Calculations on Bi8Se3 (space group R-3m) with r²SCAN+rVV10 yield a G of 19.5 GPa, a Young's modulus E of 49.8 GPa, a transverse contraction ratio of 0.28, a ρ<sub>calc</sub> of 8.91 g/cc, a bulk modulus of elasticity of 33.8 GPa and a universal anisotropy index A^U of 2.1.

With r2SCAN, we obtain for quaternary Heusler MnFeCoGe an average Mn Bader charge of 0.37 e, an average Fe Bader charge of 0.16 e, an average Co Bader charge of -0.16 e and an average Ge Bader charge of -0.37 e.

With r²SCAN+rVV10, we obtain for LaZn<sub>2</sub>Sb<sub>2</sub> (space group P-3m1) a CIELAB lightness of 73, an a* (CIELAB colour) of -2, a yellowness (b*) of 1 and a CIELAB chroma C* of 2.

Calculations on CuPaSn<sub>2</sub>S<sub>5</sub> (space group Cmc2<sub>1</sub>) with r²SCAN+rVV10 yield a calculated minimum direct band gap with spin-orbit coupling of 0.51 eV.

Calculations on Pd<sub>2</sub>Pt<sub>5</sub>Ag (space group Pbam) with r2SCAN yield a density of states at the Fermi level of 1.50 per eV per atom.

Calculations on CsLiPtCl<sub>6</sub> (space group P312) with r²SCAN+rVV10 shifted to the HSE06 gap yield a n<sub>∞</sub> of 1.83, a high-frequency dielectric constant of 3.35, a RI at 589 nm of 1.90, an optical anisotropy Δn in the long-wavelength limit of 0.015, a Δn(589 nm) of 0.025 and a V-number of 16.

Calculations on La<sub>2</sub>FeC<sub>2</sub> (space group Pnma) with r2SCAN yield a N_5d(E<sub>F</sub>) of La in states/(eV·La atom) of 0.63, a N_4f(E<sub>F</sub>) of La in states/(eV·La atom) of 0.080, a N_3d(E<sub>F</sub>) of Fe in states/(eV·Fe atom) of 0.58 and a N_2p(E<sub>F</sub>) of C in states/(eV·C atom) of 0.15.

Calculations on SrAu2Sn2 (space group C2/m) with r2SCAN yield a 5d-projected electron count per Au site in the occupied bands of 9.7, an occupied Au 5d band centre relative to E<sub>F</sub> of -4.93 eV, a 5s-projected electron count per Sn site in the occupied bands of 1.6, an occupied Sn 5s band centre relative to E<sub>F</sub> of -7.52 eV, a 5p-projected electron count per Sn site in the occupied bands of 3.2 and an occupied Sn 5p band centre relative to E<sub>F</sub> of -3.03 eV.

Calculations on Cs<sub>8</sub>Sb<sub>2</sub>Te (space group Immm) with HSE06 yield a calculated minimum direct band gap of 1.39 eV, a calculated band-gap energy (incl. SOC) of 1.04 eV and a calculated minimum direct band gap with spin-orbit coupling of 1.29 eV.

With r²SCAN + SOC, we obtain for Ca<sub>2</sub>Mg<sub>2</sub>Bi<sub>3</sub> (space group C2/m) a spin splitting ΔE<sub>VB</sub> of 0.00 meV, a valence-band spin-splitting coefficient α of 0.00 eV Å, a conduction-electron spin splitting of 0.00 meV and a spin-splitting coefficient α for conduction electrons of 0.00 eV Å.

With r2SCAN, we obtain for CaHfZn<sub>17</sub> (space group R3m) a ⟨ε<sub>2</sub>^inter⟩ (800–2500 nm) of 60.

Calculations on ZrIn<sub>2</sub> (space group I4<sub>1</sub>/amd) with r2SCAN yield a K<sub>0</sub> of 91 GPa.